DFT results

| crystal | system | method | remark | ¹⁴N nuclear quadrupole coupling constant [MHz] |
|---|---|---|---|---|
| β-Si3N4 | Y_Si, charge -2, spin 1/2, about Cs symmetry, nucleus: N with 2 Si at 1.62 to 1.65 Å and 1 Y at 2.11 Å, 2.11 Å from the atom with the most spin, mean of 2 alike | PBEsol on HSE06 geometries | this charge is never the stable one; the sign means little, as η is near 1 | -1.50 |
| AlN | Al_N, charge -1, spin 1/2, about Cs symmetry, nucleus: N with 4 Al at 1.86 to 1.91 Å, 3.15 Å from the atom with the most spin, mean of 2 alike | r²SCAN on HSE06 geometries | the sign means little, as η is near 1 | 0.42 |